Simulation summary

Q: What does hybrid DFT (HSE06) give for Cr5Al2CN2 (R-3m) (spins alternating (11-20) planes)?
A: The net spin moment is 0.00 μ_B/atom.

Q: What does r2SCAN-L give for CdCuO2 (I-42d)?
A: The net spin moment is 0.25 μ_B/atom.

Q: What does WC give for Fe6AlSn (P4/mmm)?
A: The net spin moment is 1.48 μ_B/atom.

Task: estimate the r2SCAN+rVV10 result for MnS6F2 (C2/m) (-3.6% biaxial strain in the (010) plane).
Answer: net spin moment 0.56 μ_B/atom

Task: estimate the DFT (r2SCAN) result for Mo2FeB2 (P4/mbm).
Answer: net spin moment 0.47 μ_B/atom

Task: estimate the DFT-PBEsol result for BaPuO3 (Pm-3m).
Answer: net spin moment 0.80 μ_B/atom

Q: What does DFT-PBEsol give for Sc2Ru3Co (R-3m) (-1% uniaxial strain along [0001])?
A: The net spin moment is 0.09 μ_B/atom.

Q: What does WC give for beta-CrPO4 (spins alternating (110) planes)?
A: The net spin moment is 0.00 μ_B/atom.